First-principles data

crystal  space group  case  method  remark  top optical phonon [cm-1]
InGaS3  Cmc21  -2% uniaxial strain along [100]  rVV10  without LO-TO splitting  361